{"compound": "GaAs", "system": "complex of Be substituting for Ga and an As monovacancy, charge +2, atom: Be with 3 As at 2.21 Å, part of the defect", "method": "r²SCAN", "ground-state partial charge on beryllium from Bader analysis [e]": 1.55}
{"compound": "WSi2", "space_group": "I4/mmm", "system": "Be hopping between interstitial positions", "method": "r²SCAN", "Bader atomic charge of beryllium in the transition-state configuration [e]": 1.38, "m_Be at the TS [Bohr magnetons]": 0, "relaxation volume ΔV_rel at the transition state [Å3]": 14.1, "shortest Be–W separation in the transition-state geometry [Å]": 2.03, "shortest Be–Si separation in the transition-state geometry [Å]": 2.07}